First-principles data

HISS predicts that the (100) surface of AuIn8 in I4/mmm (9.8 Å film) (remark: doubtful: it includes the strain energy of another functional's geometry) has a surface energy of 0.36 J/m2.

HISS+SOC gives a (001)-oriented LaSe₂ surface in No. 14 (d_slab = 4.2 Å) (remark: doubtful: it includes the strain energy of another functional's geometry) a surface energy of 0.44 J/m2.

r²SCAN predicts that a (112̄0)-oriented SrCu₂Se₂ surface in No. 164 (d_slab = 6.2 Å) has a surface energy of 0.44 J/m2.

r²SCAN predicts that the (001) surface of TlTaSe3 in Pnma (7.4 Å film) has a surface energy of 0.13 J/m2.

EAM (force field) gives a (112̄0)-oriented PtPd surface in No. 187 (d_slab = 4.1 Å) a surface energy of 2.32 J/m2.

r²SCAN predicts that a (100)-oriented AlBN₂ surface in No. 115 (d_slab = 12.6 Å) has a surface energy of 1.97 J/m2.

PET-OMat-S (machine-learned potential) gives the (010) surface of Pd5CuGa6 in Cmmm (19.5 Å film) a surface energy of 0.72 J/m2.

r2SCAN+SOC gives the (100) surface of Zn2InAl2 in I4/mmm (9.9 Å film) a surface energy of 0.94 J/m2.